Calculated properties

[PBEsol] ZnGeN2 [#166], +2.4% isotropic strain within the (0001) plane: ε⊥ (normal to the (0001) plane) = -1.073 %
[PBEsol] Li2ZrN2 [#164], +0.8% isotropic strain within the (0001) plane: ε⊥ (normal to the (0001) plane) = -0.451 %
[r2SCAN] AlB2N2P [P3m1], -0.75% biaxial strain in the (0001) plane: ε⊥ (normal to the (0001) plane) = 0.227 %
[PBEsol] ordered Sc0.5Al0.5N [#166], -0.8% isotropic strain within the (0001) plane: ε⊥ (normal to the (0001) plane) = 0.296 %
[r2SCAN] CaZn2Sb2 [P-3m1], -1.5% biaxial strain in the (0001) plane: ε⊥ (normal to the (0001) plane) = 0.929 %
[PBEsol] AlBN2 [#160], +3% isotropic strain within the (0001) plane: ε⊥ (normal to the (0001) plane) = -0.826 %
[PBEsol] α-quartz SiO2 [#152], +1.5% isotropic strain within the (0001) plane: ε⊥ (normal to the (0001) plane) = -0.177 %
[PBEsol] Al2PSb [P3m1], -4.5% biaxial strain in the (0001) plane: ε⊥ (normal to the (0001) plane) = 2.473 %